Simulation summary

[DFT (r2SCAN)] Y2SeS (space group R-3m, No. 166): small-sphere absorption in water over the 400–700 nm range = 49 μm²/μm³, small-sphere absorption in water over the 700–1350 nm range = 4.7 μm²/μm³
[DFT (r2SCAN)] EuAu (space group Pnma): magnetic moment per atom = 3.62 μB/atom
[DFT (r2SCAN)] Ba13Au2 (space group P-1, No. 2): μ0M = 0.001 T, spin polarization at the Fermi level = 2 %
[DFT (r2SCAN)] Ta3Zn3C (space group Fd-3m): density of states at the Fermi level = 0.32 per eV per atom
[hybrid DFT (HSE06)] Cu2HgI2Cl2 (space group P2, No. 3): calculated min. direct gap = 1.50 eV, calculated energy gap including spin-orbit interaction = 1.40 eV, calculated lowest direct energy gap with spin–orbit effects = 1.40 eV
[DFT (r2SCAN)] Sc2Pt4GaSi3 (space group P-4m2): average volume per atom = 16.4 A^3/atom
[DFT (r2SCAN)] Y2PdPt (space group Pmc2_1, No. 26): reflectance at 450 nm = 48 %, reflectance at 550 nm = 44 %, reflectance at 633 nm = 49 %, reflectance at 650 nm = 50 %
[DFT (r2SCAN)] LaCuGa2Al (space group I-4m2): second-order elastic constant C11 = 158 GPa, second-order elastic constant C12 = 41.4 GPa, second-order elastic constant C13 = 62.2 GPa, second-order elastic constant C33 = 143 GPa, second-order elastic constant C44 = 62.7 GPa, second-order elastic constant C66 = 54.8 GPa
[r2SCAN+U] Mn6(PO4)4·H2O (space group Cc, No. 9): density-of-states mass of conduction electrons = 0.49 mₑ, electron effective density of states (Nc) at 300 K = 8.7e+18 per cm³, splitting between the lowest CB and the next like-spin CB = 1.08 eV, valence-band hole effective mass = 11 mₑ, mh* (DOS) = 11 mₑ, effective density of states at the valence band edge at 300 K = 9.4e+20 per cm³
[r2SCAN+rVV10] CsLaSnI6 (space group P312, No. 149): ΔHf = -1.32 eV atom⁻¹
[r2SCAN+rVV10] TiNbSe4 (space group C2/m, No. 12): elastic shear modulus = 28.6 GPa, Young's modulus = 69.7 GPa, lateral contraction ratio ν = 0.22, volumetric mass density = 5.73 g cm⁻³, bulk modulus under hydrostatic loading = 34.7 GPa, universal anisotropic index = 2.7
[DFT (r2SCAN)] BaPdPtO6 (space group P312, No. 149): mean Bader basin volume V_Bader of Ba = 25.8 Å^3, mean Bader basin volume V_Bader of Pd = 10.8 Å^3, mean Bader basin volume V_Bader of Pt = 11.7 Å^3, mean Bader basin volume V_Bader of O = 14.6 Å^3
[r2SCAN shifted to the HSE06 gap] Ca2Y3NpN6 (space group C2/m, No. 12): RI (long-wavelength limit) = 2.62, high-frequency dielectric constant ε∞ = 6.87, real part of the complex refractive index at 589 nm = 3.07, zero-frequency electronic birefringence Δn(0) = 0.060, optical birefringence at 589 nm = 0.332, E_onset (direct absorption, α = 1/μm) = 2.09 eV
[DFT (r2SCAN)] NaYW2O8 (space group I-4, No. 82): average volume per atom = 12.6 A^3/atom
[DFT (r2SCAN)] La3MgCu2 (space group P4/mmm, No. 123): ε′(633 nm) = -6.3, absorptive part ε2 of the complex permittivity for 633 nm light = 16
[r2SCAN+rVV10] Ba2AgTe (space group Cmcm, No. 63): imaginary part of the interband dielectric function at 0.5 eV = 11, imaginary part of the interband dielectric function at 0.75 eV = 6.1, imaginary part of the interband dielectric function at 1 eV = 5.5, imaginary part of the interband dielectric function at 1.25 eV = 6.2, imaginary part of the interband dielectric function at 1.5 eV = 5.2, imaginary part of the interband dielectric function at 2 eV = 5.4